Simulation summary

With hybrid DFT (HSE06), we obtain for SrAl2O4 (P21) a BTE-calculated κ_latt in the direction of easiest heat flow at 300 K (DFT-HSE06) of 2.76 W m-1 K-1.
With hybrid DFT (HSE06), we obtain for Sr2Sb2O7 (Imma) (temperature: 300) a BTE-calculated κ_latt in the direction of easiest heat flow at 300 K (DFT-HSE06) of 4.42 W m-1 K-1, a κL,avg (300 K, isotopically pure, BTE, HSE06) of 3.65 W m-1 K-1, a 4-phonon scattering normalised by total scattering for heat-transporting modes at 300 K (phonon Boltzmann equation, HSE06 hybrid DFT) of 16.2 %, a Λ at κ_cum/κL = 0.5 (HSE06 phonon BTE, 300 K) of 20.7 nm, a BTE-calculated a-axis lattice thermal conductivity κL at T = 300 K at the HSE06 level of 3.39 W m-1 K-1 and a κL along b at 300 K (BTE, HSE06) of 4.42 W m-1 K-1.
With hybrid DFT (HSE06), we obtain for pseudowollastonite-type SrGeO3 (C2/c, monoclinic) a BTE-calculated κ_latt in the direction of easiest heat flow at 300 K (DFT-HSE06) of 2.05 W m-1 K-1.
Calculations on Hf1 O8 Sr6 (Fm-3m, cubic) with hybrid DFT (HSE06) yield a BTE-calculated κ_latt in the direction of easiest heat flow at 300 K (DFT-HSE06) of 4.51 W m-1 K-1.
With hybrid DFT (HSE06), we obtain for N3 Ta1 Zn2 (Cmc21, orthorhombic) a BTE-calculated κ_latt in the direction of easiest heat flow at 300 K (DFT-HSE06) of 24.10 W m-1 K-1 and a fraction of bulk lattice thermal conductivity retained at a grain size of 50 nm at 300 K (HSE06) of 37 %.
With hybrid DFT (HSE06), we obtain for monoclinic wolframite ScNbO4 (temperature: 300) a BTE-calculated κ_latt in the direction of easiest heat flow at 300 K (DFT-HSE06) of 10.83 W m-1 K-1, a κL,avg (300 K, isotopically pure, BTE, HSE06) of 8.51 W m-1 K-1, a 4-phonon scattering normalised by total scattering for heat-transporting modes at 300 K (phonon Boltzmann equation, HSE06 hybrid DFT) of 3.8 %, a Λ at κ_cum/κL = 0.5 (HSE06 phonon BTE, 300 K) of 24.1 nm, a BTE-calculated a-axis lattice thermal conductivity κL at T = 300 K at the HSE06 level of 8.80 W m-1 K-1 and a κL along b at 300 K (BTE, HSE06) of 5.90 W m-1 K-1.
Calculations on Ag2 Ge1 Te4 Zn1 (I-4, tetragonal) with hybrid DFT (HSE06) yield a BTE-calculated κ_latt in the direction of easiest heat flow at 300 K (DFT-HSE06) of 1.58 W m-1 K-1.
Calculations on Ca2 S1 Te2 Zn1 (Cmc21, orthorhombic) (temperature: 300) with hybrid DFT (HSE06) yield a BTE-calculated κ_latt in the direction of easiest heat flow at 300 K (DFT-HSE06) of 3.37 W m-1 K-1, a κL,avg (300 K, isotopically pure, BTE, HSE06) of 2.64 W m-1 K-1, a 4-phonon scattering normalised by total scattering for heat-transporting modes at 300 K (phonon Boltzmann equation, HSE06 hybrid DFT) of 8.5 %, a Λ at κ_cum/κL = 0.5 (HSE06 phonon BTE, 300 K) of 33.9 nm, a BTE-calculated a-axis lattice thermal conductivity κL at T = 300 K at the HSE06 level of 2.00 W m-1 K-1 and a κL along b at 300 K (BTE, HSE06) of 2.48 W m-1 K-1.
Calculations on behierite (TaBO4) (temperature: 300) with hybrid DFT (HSE06) yield a BTE-calculated κ_latt in the direction of easiest heat flow at 300 K (DFT-HSE06) of 55.93 W m-1 K-1, a κL,avg (300 K, isotopically pure, BTE, HSE06) of 48.67 W m-1 K-1, a 4-phonon scattering normalised by total scattering for heat-transporting modes at 300 K (phonon Boltzmann equation, HSE06 hybrid DFT) of 2.2 %, a Λ at κ_cum/κL = 0.5 (HSE06 phonon BTE, 300 K) of 195.8 nm, a BTE-calculated a-axis lattice thermal conductivity κL at T = 300 K at the HSE06 level of 44.78 W m-1 K-1 and a κL along b at 300 K (BTE, HSE06) of 44.78 W m-1 K-1.
Calculations on La2 O6 Ti1 Zn1 (P21/c, monoclinic) with hybrid DFT (HSE06) yield a BTE-calculated κ_latt in the direction of easiest heat flow at 300 K (DFT-HSE06) of 3.52 W m-1 K-1.
With hybrid DFT (HSE06), we obtain for In3 S6 Sc1 (R3, rhombohedral) (temperature: 300) a BTE-calculated κ_latt in the direction of easiest heat flow at 300 K (DFT-HSE06) of 2.87 W m-1 K-1, a κL,avg (300 K, isotopically pure, BTE, HSE06) of 2.58 W m-1 K-1, a 4-phonon scattering normalised by total scattering for heat-transporting modes at 300 K (phonon Boltzmann equation, HSE06 hybrid DFT) of 7.0 %, a Λ at κ_cum/κL = 0.5 (HSE06 phonon BTE, 300 K) of 52.2 nm, a BTE-calculated a-axis lattice thermal conductivity κL at T = 300 K at the HSE06 level of 2.43 W m-1 K-1 and a κL along b at 300 K (BTE, HSE06) of 2.43 W m-1 K-1.
With hybrid DFT (HSE06), we obtain for Cu2 Ge1 Hg1 S3 Se1 (Cm, monoclinic) (temperature: 300) a BTE-calculated κ_latt in the direction of easiest heat flow at 300 K (DFT-HSE06) of 2.23 W m-1 K-1, a κL,avg (300 K, isotopically pure, BTE, HSE06) of 1.92 W m-1 K-1, a 4-phonon scattering normalised by total scattering for heat-transporting modes at 300 K (phonon Boltzmann equation, HSE06 hybrid DFT) of 22.6 %, a Λ at κ_cum/κL = 0.5 (HSE06 phonon BTE, 300 K) of 87.8 nm, a BTE-calculated a-axis lattice thermal conductivity κL at T = 300 K at the HSE06 level of 2.23 W m-1 K-1 and a κL along b at 300 K (BTE, HSE06) of 2.12 W m-1 K-1.
Calculations on Ca1 Cu2 O2 (Pnma, orthorhombic) with hybrid DFT (HSE06) yield a BTE-calculated κ_latt in the direction of easiest heat flow at 300 K (DFT-HSE06) of 3.70 W m-1 K-1.
Calculations on elpasolite Rb2NaGaF6 with hybrid DFT (HSE06) yield a BTE-calculated κ_latt in the direction of easiest heat flow at 300 K (DFT-HSE06) of 2.02 W m-1 K-1 and an increase in lattice thermal conductivity on isotopic purification at 300 K (HSE06) of 0.2 %.
Calculations on Mg2 P2 Zn1 (P3m1, trigonal) (temperature: 300) with hybrid DFT (HSE06) yield a BTE-calculated κ_latt in the direction of easiest heat flow at 300 K (DFT-HSE06) of 2.27 W m-1 K-1, a κL,avg (300 K, isotopically pure, BTE, HSE06) of 2.02 W m-1 K-1, a 4-phonon scattering normalised by total scattering for heat-transporting modes at 300 K (phonon Boltzmann equation, HSE06 hybrid DFT) of 10.7 %, a Λ at κ_cum/κL = 0.5 (HSE06 phonon BTE, 300 K) of 12.7 nm, a BTE-calculated a-axis lattice thermal conductivity κL at T = 300 K at the HSE06 level of 2.27 W m-1 K-1 and a κL along b at 300 K (BTE, HSE06) of 2.27 W m-1 K-1.
With hybrid DFT (HSE06), we obtain for Mg4HgSe5 (R3m) a BTE-calculated κ_latt in the direction of easiest heat flow at 300 K (DFT-HSE06) of 6.50 W m-1 K-1 and an increase in lattice thermal conductivity on isotopic purification at 300 K (HSE06) of 5.0 %.
With hybrid DFT (HSE06), we obtain for Ag1 Al1 Mg2 Te4 (I-42m, tetragonal) a BTE-calculated κ_latt in the direction of easiest heat flow at 300 K (DFT-HSE06) of 3.13 W m-1 K-1.
With hybrid DFT (HSE06), we obtain for SnGe3O8 (P3221) (temperature: 300) a BTE-calculated κ_latt in the direction of easiest heat flow at 300 K (DFT-HSE06) of 4.27 W m-1 K-1, a κL,avg (300 K, isotopically pure, BTE, HSE06) of 2.66 W m-1 K-1, a 4-phonon scattering normalised by total scattering for heat-transporting modes at 300 K (phonon Boltzmann equation, HSE06 hybrid DFT) of 33.0 %, a Λ at κ_cum/κL = 0.5 (HSE06 phonon BTE, 300 K) of 32.0 nm, a BTE-calculated a-axis lattice thermal conductivity κL at T = 300 K at the HSE06 level of 1.80 W m-1 K-1 and a κL along b at 300 K (BTE, HSE06) of 1.80 W m-1 K-1.
Calculations on B1 Cu1 S1 Te1 (Cc, monoclinic) with hybrid DFT (HSE06) yield a BTE-calculated κ_latt in the direction of easiest heat flow at 300 K (DFT-HSE06) of 7.50 W m-1 K-1.
With hybrid DFT (HSE06), we obtain for wurtzite ZnS (P63mc, hexagonal) a BTE-calculated κ_latt in the direction of easiest heat flow at 300 K (DFT-HSE06) of 36.62 W m-1 K-1.
With hybrid DFT (HSE06), we obtain for Al1 O6 V2 (P21, monoclinic) (temperature: 300) (remark: without scattering by spins) a BTE-calculated κ_latt in the direction of easiest heat flow at 300 K (DFT-HSE06) of 9.75 W m-1 K-1, a κL,avg (300 K, isotopically pure, BTE, HSE06) of 6.99 W m-1 K-1, a BTE-calculated a-axis lattice thermal conductivity κL at T = 300 K at the HSE06 level of 5.63 W m-1 K-1, a κL along b at 300 K (BTE, HSE06) of 5.58 W m-1 K-1 and a component of the lattice thermal conductivity tensor along c at 300 K (DFT-HSE06, BTE) of 9.75 W m-1 K-1.
With hybrid DFT (HSE06), we obtain for Ca1 Ge1 O3 (R-3, rhombohedral) a BTE-calculated κ_latt in the direction of easiest heat flow at 300 K (DFT-HSE06) of 10.90 W m-1 K-1.
With hybrid DFT (HSE06), we obtain for SbO2(OH) (P21/c) (temperature: 300) a BTE-calculated κ_latt in the direction of easiest heat flow at 300 K (DFT-HSE06) of 13.00 W m-1 K-1, a κL,avg (300 K, isotopically pure, BTE, HSE06) of 11.92 W m-1 K-1, a 4-phonon scattering normalised by total scattering for heat-transporting modes at 300 K (phonon Boltzmann equation, HSE06 hybrid DFT) of 10.8 %, a Λ at κ_cum/κL = 0.5 (HSE06 phonon BTE, 300 K) of 61.5 nm, a BTE-calculated a-axis lattice thermal conductivity κL at T = 300 K at the HSE06 level of 12.23 W m-1 K-1 and a κL along b at 300 K (BTE, HSE06) of 12.64 W m-1 K-1.
With hybrid DFT (HSE06), we obtain for In3AlP4 (P-43m) a BTE-calculated κ_latt in the direction of easiest heat flow at 300 K (DFT-HSE06) of 41.15 W m-1 K-1.
Calculations on Cu1 Ga1 Se3 Zn1 (Cm, monoclinic) with hybrid DFT (HSE06) yield a BTE-calculated κ_latt in the direction of easiest heat flow at 300 K (DFT-HSE06) of 7.61 W m-1 K-1.
Calculations on Ca2SnO4 (Pbam) (temperature: 300) with hybrid DFT (HSE06) yield a BTE-calculated κ_latt in the direction of easiest heat flow at 300 K (DFT-HSE06) of 15.88 W m-1 K-1, a κL,avg (300 K, isotopically pure, BTE, HSE06) of 10.83 W m-1 K-1, a 4-phonon scattering normalised by total scattering for heat-transporting modes at 300 K (phonon Boltzmann equation, HSE06 hybrid DFT) of 6.0 %, a Λ at κ_cum/κL = 0.5 (HSE06 phonon BTE, 300 K) of 31.1 nm, a BTE-calculated a-axis lattice thermal conductivity κL at T = 300 K at the HSE06 level of 7.95 W m-1 K-1 and a κL along b at 300 K (BTE, HSE06) of 8.20 W m-1 K-1.
With hybrid DFT (HSE06), we obtain for Al2 Ga1 N3 (Cm, monoclinic) a BTE-calculated κ_latt in the direction of easiest heat flow at 300 K (DFT-HSE06) of 155.00 W m-1 K-1 and a fraction of bulk lattice thermal conductivity retained at a grain size of 50 nm at 300 K (HSE06) of 19 %.
With hybrid DFT (HSE06), we obtain for Rb2 Te3 (Pnma, orthorhombic) (temperature: 300) a BTE-calculated κ_latt in the direction of easiest heat flow at 300 K (DFT-HSE06) of 0.35 W m-1 K-1, a κL,avg (300 K, isotopically pure, BTE, HSE06) of 0.31 W m-1 K-1, a 4-phonon scattering normalised by total scattering for heat-transporting modes at 300 K (phonon Boltzmann equation, HSE06 hybrid DFT) of 16.3 %, a Λ at κ_cum/κL = 0.5 (HSE06 phonon BTE, 300 K) of 5.5 nm, a BTE-calculated a-axis lattice thermal conductivity κL at T = 300 K at the HSE06 level of 0.35 W m-1 K-1 and a κL along b at 300 K (BTE, HSE06) of 0.34 W m-1 K-1.
With hybrid DFT (HSE06), we obtain for Ca1 O2 V1 (R-3m, rhombohedral) (temperature: 300) (remark: without scattering by spins) a BTE-calculated κ_latt in the direction of easiest heat flow at 300 K (DFT-HSE06) of 29.78 W m-1 K-1, a κL,avg (300 K, isotopically pure, BTE, HSE06) of 28.43 W m-1 K-1, a BTE-calculated a-axis lattice thermal conductivity κL at T = 300 K at the HSE06 level of 29.78 W m-1 K-1, a κL along b at 300 K (BTE, HSE06) of 29.78 W m-1 K-1 and a component of the lattice thermal conductivity tensor along c at 300 K (DFT-HSE06, BTE) of 23.81 W m-1 K-1.
Calculations on O4 Pd1 S1 (C2/c, monoclinic) with hybrid DFT (HSE06) yield a BTE-calculated κ_latt in the direction of easiest heat flow at 300 K (DFT-HSE06) of 10.13 W m-1 K-1.
With hybrid DFT (HSE06), we obtain for Bi1 Ho1 S3 (R3c, rhombohedral) a BTE-calculated κ_latt in the direction of easiest heat flow at 300 K (DFT-HSE06) of 1.67 W m-1 K-1.
With hybrid DFT (HSE06), we obtain for Cd1 O6 Pt3 (Cmmm, orthorhombic) (temperature: 300) a BTE-calculated κ_latt in the direction of easiest heat flow at 300 K (DFT-HSE06) of 57.28 W m-1 K-1, a κL,avg (300 K, isotopically pure, BTE, HSE06) of 45.59 W m-1 K-1, a 4-phonon scattering normalised by total scattering for heat-transporting modes at 300 K (phonon Boltzmann equation, HSE06 hybrid DFT) of 6.5 %, a Λ at κ_cum/κL = 0.5 (HSE06 phonon BTE, 300 K) of 191.8 nm, a BTE-calculated a-axis lattice thermal conductivity κL at T = 300 K at the HSE06 level of 42.37 W m-1 K-1 and a κL along b at 300 K (BTE, HSE06) of 33.39 W m-1 K-1.